Computed values

CH<sub>7</sub>N<sub>7</sub>O<sub>4</sub> in Pc, at p = 1 GPa / rVV10 (remark: doubtful) / mean electron mass 4.64 electron masses
BiO<sub>2</sub> in C2/c, +1% equibiaxial strain in (001) / PBEsol / mean electron mass 0.59 electron masses
Al<sub>4</sub>SnSiS<sub>2</sub> in I-4 / mBJ / mean electron mass 0.41 electron masses
ilmenite-type ZnSnO<sub>3</sub>, uniaxial [0001] strain of -3%, laterally clamped / r²SCAN / mean electron mass 0.23 electron masses
Li2TlGaSe4 in I-42m / EV93 / mean electron mass 0.20 electron masses
Cs<sub>2</sub>BaTe<sub>2</sub> in Ibam / r²SCAN / mean electron mass 0.34 electron masses
C<sub>26</sub>H<sub>18</sub>N<sub>4</sub>Ni in Cmc2<sub>1</sub>, at p = 1.5 GPa / r²SCAN / mean electron mass 2.13 electron masses
Cs<sub>2</sub>N<sub>3</sub>Br in P4/mbm / PBEsol / mean electron mass 0.69 electron masses